Calculations on AlN with 8.33% cation-site In doping in the layered-hexagonal (h-BN-type) phase, layers held planar (in-plane lattice fixed to that of wurtzite (0001) at 0% biaxial strain, one Al44In4N48 special quasirandom structure) with DFT (PBEsol) (remark: not checked against measurements) yield a total energy difference with respect to the wurtzite-phase film of 436.6 meV per formula unit.

Calculations on layered hexagonal (held flat) AlN with Gd on 16.7% of the cation sites (clamped to the wurtzite phase's (0001) plane at 0% biaxial strain, one quasi-random Al40Gd8N48 cell) with DFT (PBEsol) (remark: not checked against measurements) yield a total energy difference with respect to the wurtzite-phase film of 387.2 meV per formula unit.

Calculations on layered hexagonal (held flat) AlN with Mg on 16.7% of the cation sites and Ta on 8.33% of the cation sites (clamped to the wurtzite phase's (0001) plane at -2% biaxial strain, one quasi-random Al36Mg8Ta4N48 cell) with r²SCAN+rVV10 (remark: not checked against measurements) yield a total energy difference with respect to the wurtzite-phase film of 476.2 meV per formula unit.

With DFT (r2SCAN), we obtain for AlN with 8.33% cation-site Sc doping in the layered-hexagonal (h-BN-type) phase, layers held planar (in-plane lattice fixed to that of wurtzite (0001) at +2% biaxial strain, one Al44Sc4N48 special quasirandom structure) (remark: not checked against measurements) a total energy difference with respect to the wurtzite-phase film of 242.5 meV per formula unit.

With DFT (PBEsol), we obtain for AlN with 25% cation-site Sc doping in the layered-hexagonal (h-BN-type) phase, layers held planar (in-plane lattice fixed to that of wurtzite (0001) at -1% biaxial strain, one Al36Sc12N48 special quasirandom structure) (remark: not checked against measurements) a total energy difference with respect to the wurtzite-phase film of 312.2 meV per formula unit.

Calculations on AlN in the flat-layer P6_3/mmc-type hexagonal structure (planarity imposed), with Mg on 25% and Ta on 12.5% of cation sites (in-plane lattice fixed to that of wurtzite (0001) at +1% biaxial strain, one Al30Mg12Ta6N48 special quasirandom structure) with DFT (LDA) (remark: not checked against measurements) yield a total energy difference with respect to the wurtzite-phase film of 125.8 meV per formula unit.

With r²SCAN+rVV10, we obtain for Al0.67Sc0.33N with 16.7% cation-site B doping in the layered-hexagonal (h-BN-type) phase, layers held planar (in-plane lattice fixed to that of wurtzite (0001) at -1% biaxial strain, one Al24Sc16B8N48 special quasirandom structure) (remark: not checked against measurements) a total energy difference with respect to the wurtzite-phase film of 233.8 meV per formula unit.

Calculations on AlN with 16.7% cation-site Y doping in the layered-hexagonal (h-BN-type) phase, layers held planar (in-plane lattice fixed to that of wurtzite (0001) at +3% biaxial strain, one Al40Y8N48 special quasirandom structure) with r²SCAN+rVV10 (remark: not checked against measurements) yield a total energy difference with respect to the wurtzite-phase film of 222.4 meV per formula unit.

With DFT (PBEsol), we obtain for layered hexagonal (held flat) AlN with Gd on 33.3% of the cation sites (clamped to the wurtzite phase's (0001) plane at +3% biaxial strain, one quasi-random Al32Gd16N48 cell) (remark: not checked against measurements) a total energy difference with respect to the wurtzite-phase film of 202.4 meV per formula unit.

Calculations on Al0.75Sc0.25N with 8.33% cation-site Ga doping in the layered-hexagonal (h-BN-type) phase, layers held planar (in-plane lattice fixed to that of wurtzite (0001) at 0% biaxial strain, one Al32Sc12Ga4N48 special quasirandom structure) with DFT (r2SCAN) (remark: not checked against measurements) yield a total energy difference with respect to the wurtzite-phase film of 315.9 meV per formula unit.

With r²SCAN+rVV10, we obtain for layered hexagonal (held flat) GaN with Y on 16.7% of the cation sites (clamped to the wurtzite phase's (0001) plane at -2% biaxial strain, one quasi-random Ga40Y8N48 cell) (remark: not checked against measurements) a total energy difference with respect to the wurtzite-phase film of 528.1 meV per formula unit.

With HSE06 on r²SCAN+rVV10 geometries, we obtain for AlN with 4.17% cation-site B doping in the layered-hexagonal (h-BN-type) phase, layers held planar (in-plane lattice fixed to that of wurtzite (0001) at -1% biaxial strain, one Al46B2N48 special quasirandom structure) (remark: not checked against measurements) a total energy difference with respect to the wurtzite-phase film of 493.5 meV per formula unit.

Calculations on AlN with 33.3% cation-site Lu doping in the layered-hexagonal (h-BN-type) phase, layers held planar (in-plane lattice fixed to that of wurtzite (0001) at -2% biaxial strain, one Al32Lu16N48 special quasirandom structure) with r²SCAN+rVV10 (remark: not checked against measurements) yield a total energy difference with respect to the wurtzite-phase film of 458.1 meV per formula unit.

Calculations on GaN with 8.33% cation-site Sc doping in the layered-hexagonal (h-BN-type) phase, layers held planar (in-plane lattice fixed to that of wurtzite (0001) at -2% biaxial strain, one Ga44Sc4N48 special quasirandom structure) with r²SCAN+rVV10 (remark: not checked against measurements) yield a total energy difference with respect to the wurtzite-phase film of 624.9 meV per formula unit.

With HSE06 on r²SCAN+rVV10 geometries, we obtain for Al0.67Sc0.33N with 16.7% cation-site La doping in the layered-hexagonal (h-BN-type) phase, layers held planar (in-plane lattice fixed to that of wurtzite (0001) at +1% biaxial strain, one Al24Sc16La8N48 special quasirandom structure) (remark: not checked against measurements) a total energy difference with respect to the wurtzite-phase film of 216.5 meV per formula unit.

Calculations on Al0.67Sc0.33N with 16.7% cation-site Ga doping in the layered-hexagonal (h-BN-type) phase, layers held planar (in-plane lattice fixed to that of wurtzite (0001) at -3% biaxial strain, one Al24Sc16Ga8N48 special quasirandom structure) with DFT (PBEsol) (remark: not checked against measurements) yield a total energy difference with respect to the wurtzite-phase film of 455.6 meV per formula unit.

With HSE06 on r²SCAN+rVV10 geometries, we obtain for layered hexagonal (held flat) GaN with B on 16.7% of the cation sites (clamped to the wurtzite phase's (0001) plane at -3% biaxial strain, one quasi-random Ga40B8N48 cell) (remark: not checked against measurements) a total energy difference with respect to the wurtzite-phase film of 424.8 meV per formula unit.

Calculations on ZnO with 16.7% cation-site Mg doping in the layered-hexagonal (h-BN-type) phase, layers held planar (in-plane lattice fixed to that of wurtzite (0001) at -3% biaxial strain, one Zn40Mg8O48 special quasirandom structure) with r²SCAN+rVV10 (remark: not checked against measurements) yield a total energy difference with respect to the wurtzite-phase film of 379.3 meV per formula unit.

With DFT (r2SCAN), we obtain for Al0.67Sc0.33N with 8.33% cation-site Ga doping in the layered-hexagonal (h-BN-type) phase, layers held planar (in-plane lattice fixed to that of wurtzite (0001) at -3% biaxial strain, one Al28Sc16Ga4N48 special quasirandom structure) (remark: not checked against measurements) a total energy difference with respect to the wurtzite-phase film of 485.9 meV per formula unit.

With r²SCAN+rVV10, we obtain for Al0.75Sc0.25N with 8.33% cation-site La doping in the layered-hexagonal (h-BN-type) phase, layers held planar (in-plane lattice fixed to that of wurtzite (0001) at -1% biaxial strain, one Al32Sc12La4N48 special quasirandom structure) (remark: not checked against measurements) a total energy difference with respect to the wurtzite-phase film of 408.5 meV per formula unit.

With HSE06 on r²SCAN+rVV10 geometries, we obtain for ZnO with 50% cation-site Mg doping in the layered-hexagonal (h-BN-type) phase, layers held planar (in-plane lattice fixed to that of wurtzite (0001) at +3% biaxial strain, one Zn24Mg24O48 special quasirandom structure) (remark: not checked against measurements) a total energy difference with respect to the wurtzite-phase film of 56.5 meV per formula unit.

Calculations on layered hexagonal (held flat) GaN with In on 33.3% of the cation sites (clamped to the wurtzite phase's (0001) plane at 0% biaxial strain, one quasi-random Ga32In16N48 cell) with HSE06 on r²SCAN+rVV10 geometries (remark: not checked against measurements) yield a total energy difference with respect to the wurtzite-phase film of 520.0 meV per formula unit.

With DFT (r2SCAN), we obtain for AlN with 8.33% cation-site Lu doping in the layered-hexagonal (h-BN-type) phase, layers held planar (in-plane lattice fixed to that of wurtzite (0001) at -1% biaxial strain, one Al44Lu4N48 special quasirandom structure) (remark: not checked against measurements) a total energy difference with respect to the wurtzite-phase film of 485.0 meV per formula unit.

With r²SCAN+rVV10, we obtain for AlN with 16.7% cation-site La doping in the layered-hexagonal (h-BN-type) phase, layers held planar (in-plane lattice fixed to that of wurtzite (0001) at 0% biaxial strain, one Al40La8N48 special quasirandom structure) (remark: not checked against measurements) a total energy difference with respect to the wurtzite-phase film of 436.1 meV per formula unit.